First-principles data

PBEsol predicts that KOs2S6 (No. 227) (under 2 GPa pressure) has a volume of 22.3 Å³ per atom. LDA gives InB5N6 (No. 155) a mean electron mass of 0.97 electron masses. PBEsol predicts that SiGe (R3m) (-2% biaxial strain in the (11-20) plane) has a lattice constant a of 3.872 Å, a lattice constant c of 37.62 Å, a density of 4.046 g/cm³, a mean distance to the nearest neighbour of 2.350 Å, a shortest distance from Ge to its first shell of neighbours of 2.359 Å and a longest distance from Ge to its first shell of neighbours of 2.422 Å. B3LYP gives La2YLuO6 (No. 156) (under biaxial strain of -1.5% in the (0001) plane) a theoretical band gap of 6.11 eV. EAM (force field) gives Pt2CuAl6 (No. 139) a volume of 16.9 Å³ per atom. PET-OMat-S (machine-learned potential) gives Cr3ZrCN3 (No. 156) a lowest optical phonon at the zone centre (negative if imaginary) of 125.5 cm⁻¹. SevenNet-l3i5+D3(BJ) (machine-learned potential) gives 3R-MoSSe (No. 160) a lowest optical phonon at the zone centre (negative if imaginary) of 172.3 cm⁻¹. PBE gives SrMg2 (No. 194) a density of states within about 0.4 eV of the Fermi level of 0.711 states/eV per atom. rev-vdW-DF2 predicts that RhAl3 (Pm-3m) (+1% uniaxial strain along [111]) has a density of states within about 0.2 eV of the Fermi level of 0.317 states/eV per atom, a mean Fermi velocity of 6.289 10⁵ m/s, an energy relative to the unstrained cell of 0.501 meV/atom and a uniaxial stress, positive in tension of 1.085 GPa. r2SCAN predicts that NbW2CN2 (No. 156) has a volume of 10.5 Å³ per atom. r2SCAN gives ThPt3 (Pm-3m) a lowest optical phonon at the zone centre (negative if imaginary) of 91.20 cm⁻¹. PBEsol predicts that KScSn2O6 (No. 123) has a theoretical smallest direct gap of 2.382 eV. PBEsol predicts that Ru6Ir (P-3m1) has an energy of formation of -0.02 eV per atom. BLYP predicts that β-Ge3N4 (No. 176) has a mean electron mass of 0.22 electron masses. LAK gives MoC (No. 194) a volume of 10.7 Å³ per atom. optB88-vdW gives Al8Se5S3 (Pm) (+2.4% biaxial strain in the (001) plane, other dimensions held) a mean electron mass of 0.50 electron masses.